PBEsol on HSE06 geometries run on monoclinic HfO₂, Sn_Hf-Cuᵢ complex, charge +2, spin 1/2, about C1 symmetry, nucleus: Sn with 7 O at 2.03 to 2.37 Å and 1 Cu at 2.53 Å, part of the defect, 2.53 Å from the atom with the most spin (remark: the isotropic part lacks core polarization) finished: ¹¹⁹Sn isotropic hyperfine parameter = 35.5 MHz, ¹¹⁹Sn dipolar hyperfine coupling T (A∥ = a_iso + 2T) = -1.06 MHz
r2SCAN on HSE06 geometries run on rutile SnO2 [P42/mnm], Sb on Sn's site next to Zn on Sn's site, charge 0, spin 1/2, about Cs symmetry, nucleus: Sn with 6 O at 1.99 to 2.16 Å, 2.16 Å from the atom with the most spin (remark: the isotropic part lacks core polarization) finished: ¹¹⁹Sn isotropic hyperfine parameter = 127 MHz, ¹¹⁹Sn dipolar hyperfine coupling T (A∥ = a_iso + 2T) = 5.95 MHz